Calculated properties

formula  case  theory  remark  relative energy (polar Pca2_1 phase = 0) [meV per formula unit]
Mn-doped tetragonal (P42/nmc) Hf0.5Zr0.5O2 with Mn on 6.25% of cation sites and compensating vacancies on 3.12% of O sites  zero pressure, one Hf15Zr15Mn2O62 SQS  r2SCAN+rVV10  this method missed its lab check  12.0
tetragonal Hf0.75Zr0.25O2 in P42/nmc with non-compensating O vacancies at 4.69% of the O sites  zero pressure, one Hf24Zr8O61 SQS  r2SCAN+rVV10  this method missed its lab check  54.1
antipolar orthorhombic (Pbca) HfO2 with Ce on 9.38% of the cation sites  stress-free, one quasi-random Hf29Ce3O64 cell  GGA-PBEsol  not checked against measurements  -10.4